{"formula": "B1 magnesium oxide", "case": "As atom occupying an O lattice site (AsO), uncharged, spin magnetic moment 1 μ_B", "xc": "r2SCAN", "distance between As and its 6 nearest Mg neighbours [Å]": 2.33, "As–Mg bond-stretching stiffness for each of the 6 Mg atoms closest to As [eV/Å²]": 9.7}